We ran PET-OMAD-S (machine-learned potential) on orthorhombic Ta3MoSnP3 (space group Amm2, orthorhombic) and found that its minimum optical phonon frequency ω_min at the Γ point (imaginary modes negative) is 81.76 cm^-1. When trigonal SnBi4S7 (space group P-3m1, trigonal) (+1.2% strain applied along the [11-20] axis) is calculated with PBE0, the computed smallest valence-to-conduction band gap at the same k-point is 1.686 eV.